Simulation summary

At the r²SCAN level, L10 IrTa (uniaxially strained by +0.5% along [100]) shows a cell parameter along the c axis of 3.837 Å, a crystal density of 19.52 g/cc, an avg. NN distance r<sub>NN</sub> of 2.796 Å, a d<sub>min</sub>(Ta–first shell) of 2.796 Å, a maximum distance from Ta to its first-shell neighbors of 2.886 Å and a mean ε<sub>trans</sub> of -0.133 %.
At the GGA-PBEsol level, MoGaAs (space group P4/nmm) shows an E<sub>form</sub> of -0.3 eV/atom.
At the TASK level, Sn<sub>3</sub>TiSe<sub>8</sub> (space group P2/m) (uniaxially strained by +3.6% along [100]) shows an average DOS within approximately ±0.4 eV of the Fermi level of 0.174 states/eV per atom.
According to r²SCAN+SOC, Pt<sub>3</sub>Pd<sub>3</sub>Ta<sub>4</sub> (space group Cmmm) has an average DOS within approximately ±0.4 eV of the Fermi level of 0.645 states/eV per atom and an alloy formation enthalpy from the I4/mmm parent compounds Ta<sub>2</sub>Pd<sub>3</sub> and Ta<sub>2</sub>Pt<sub>3</sub> of -13.00 meV/atom.